[r2SCAN+rVV10//rev-vdW-DF2] dissociation of Ir(acac)3* into Ir(acac)2* and acac* on Ir(211) with 5.5 preadsorbed H atoms per nm², 1.82 nm² cell, acac: acetylacetonate (remark: the same calculation in rev-vdW-DF2 missed its lab check on clean surfaces' barriers; any barrier to entering the layer is left out; DFT didn't follow the whole path): energy of the transition state relative to the gas-phase reactant = -1.45 eV
[optB88-vdW//rev-vdW-DF2] the reaction CH3CH(CH3)OH* → CH3CH(CH2)OH* + H* on Ru(0001) precovered with 5.9 Cl per nm², 1.02 nm² cell (remark: the same calculation in rev-vdW-DF2 missed its lab check on clean surfaces' barriers; any barrier to entering the layer is left out): energy of the transition state relative to the gas-phase reactant = -0.29 eV
[r2SCAN+rVV10//rev-vdW-DF2] the reaction HI* → H* + I* on Mo(110) precovered with 3.6 PF3 per nm², 1.12 nm² cell (remark: the same calculation in rev-vdW-DF2 missed its lab check on clean surfaces' barriers; any barrier to entering the layer is left out; the saddle is mainly another motion than the bond's breaking): energy of the transition state relative to the gas-phase reactant = -0.98 eV
[r2SCAN+rVV10//rev-vdW-DF2] surface reaction RhCl(PF₃)₂_ads → Rh(PF₃)₂_ads + Cl_ads on Rh(111) with 11.4 × 10¹⁴ cm⁻² of preadsorbed Al, 1.57 nm² cell (remark: the same calculation in rev-vdW-DF2 missed its lab check on clean surfaces' barriers; the surface itself rearranges; counts from the reactant's rearranged layer; the top may be too high, as its layer is in a higher form than the reactant's; the search may have missed a lower arrangement of the layer; the slab's lower magnetic state isn't used): energy of the transition state relative to the gas-phase reactant = -4.74 eV
[RPBE//rev-vdW-DF2] the reaction Si2H6* → SiH3SiH2* + H* on Si-terminated tetragonal MoSi2(112) precovered with 4.0 PF3 per nm², 1.24 nm² cell (remark: the layer has a lower arrangement that the search missed; the surface itself rearranges; counts from the reactant's rearranged layer; the top may be too high, as its layer is in a higher form than the reactant's; the search may have missed a lower arrangement of the layer): energy of the transition state relative to the gas-phase reactant = 0.90 eV